DFT results

ScSe contact on AlGaN<sub>2</sub> (000-1) by r²SCAN => interfacial energy γ -0.30 J/m2
Pd<sub>5</sub>In<sub>3</sub> contact on AlN (0001) by r²SCAN => interfacial energy γ 2.11 J/m2
Ag contact on Ge (111) by r²SCAN => interfacial energy γ 0.60 J/m2
TaC contact on Ga<sub>2</sub>AsP (110) by r²SCAN => interfacial energy γ 1.11 J/m2
WP2 on ZnO(000-1) by r²SCAN => interfacial energy γ 1.55 J/m2
ZrSi<sub>2</sub> contact on H-terminated diamond (110) by r²SCAN => interfacial energy γ 0.66 J/m2
Mo contact on BeTe (110) by r²SCAN => interfacial energy γ 1.68 J/m2
VB<sub>2</sub> contact on c-BN (110) by r²SCAN => interfacial energy γ 3.46 J/m2
ZrIr<sub>2</sub> contact on O-terminated diamond (111) by r²SCAN => interfacial energy γ -2.95 J/m2
YIn on c-BN(110) by r²SCAN => interfacial energy γ 2.41 J/m2
Ta<sub>5</sub>Si<sub>3</sub> contact on GaN (000-1) by r²SCAN => interfacial energy γ 2.25 J/m2
Ag3Sb on AlGaN2(10-10) by r²SCAN => interfacial energy γ 1.68 J/m2
MgRh contact on SiGe (100) by r²SCAN => interfacial energy γ -0.53 J/m2
Pb contact on GaP (110) by r²SCAN => interfacial energy γ 0.76 J/m2
YSi contact on InGaAs<sub>2</sub> (001) by r²SCAN => interfacial energy γ -0.18 J/m2
Ni<sub>3</sub>Sb contact on α-Ga<sub>2</sub>O<sub>3</sub> (0001) by r²SCAN => interfacial energy γ 1.38 J/m2
WIr contact on ZnS (001) by r²SCAN => interfacial energy γ 1.75 J/m2
Cu<sub>2</sub>As contact on ZnO (10-10) by r²SCAN => interfacial energy γ 1.05 J/m2
Nb3Rh on CdS(0001) by r²SCAN => interfacial energy γ -0.18 J/m2
LaSn<sub>3</sub> contact on ZnO (0001) by r²SCAN => interfacial energy γ -1.11 J/m2
YTe contact on Si (110) by r²SCAN => interfacial energy γ 0.56 J/m2
Dy contact on InAs (100) by r²SCAN => interfacial energy γ -3.32 J/m2
RhPb on GaN(0001) by r²SCAN => interfacial energy γ 1.07 J/m2
GdB<sub>6</sub> contact on 4H-SiC (000-1) by r²SCAN => interfacial energy γ 2.18 J/m2